Calculated properties

Sr2LaP2 (P-3m1) was studied in optB86b-vdW, where its density equals 3.57 g/cm³, its energy above competing phases equals 74 meV/atom and its states at Fermi level equals 0.29 per eV per atom.
Within r2SCAN, B2 LaMg (Pm-3m) is found to have a density of 4.31 g/cm³, an energy above competing phases of -8 meV/atom, a cohesive energy of 2.95 eV/atom and a states at Fermi level of 1.06 per eV per atom.
KNaAu (Fmmm, #69) was studied in r2SCAN, where its density equals 4.77 g/cm³, its energy above competing phases equals 50 meV/atom, its cohesive energy equals 2.00 eV/atom and its states at Fermi level equals 0.30 per eV per atom.
SrInAsO (P63mc, #186) was studied in r2SCAN, where its density equals 5.25 g/cm³ and its cohesive energy equals 4.16 eV/atom.
Within r²SCAN+rVV10, LaBi2O4Cl (P4/mmm) is found to have a density of 7.76 g/cm³, an energy above competing phases of -57 meV/atom and a cohesive energy of 5.00 eV/atom.
Within r2SCAN, Li2ZnSi (P63/mmc, #194) is found to have a density of 2.80 g/cm³, an energy above competing phases of 103 meV/atom, a cohesive energy of 2.54 eV/atom and a states at Fermi level of 0.11 per eV per atom.
ordered MgIn0.5Ga0.5 (Pmma, #51) (NSP calculation) was studied in r2SCAN, where its density equals 4.71 g/cm³, its cohesive energy equals 2.28 eV/atom and its states at Fermi level equals 0.34 per eV per atom.
NaGa2Ge2 (P-3m1) was studied in PBE, where its density equals 4.43 g/cm³, its energy above competing phases equals 58 meV/atom, its cohesive energy equals 2.81 eV/atom and its states at Fermi level equals 0.28 per eV per atom.